amorphous Y2O3, reaction Y-O + H2 → Y-H + H-O of one molecule with one Y-O bond, at one 2.32 Å bond picked for a low transition state, with the attacked Y bonded to 6 O, and the leaving O to 3 Y at angles of 96° and 131° to the bond, with the molecule beside it, before it reacts by r²SCAN+rVV10 (remark: a learned potential made the glass; other bonds change too) => Bader atomic charge Q of the attacked yttrium centre 2.18 e, Bader effective charge of the departing O atom -1.42 e, atoms-in-molecules (AIM) net charge of the molecule's attacking hydrogen -0.10 e, Bader charge on the transferred H atom 0.05 e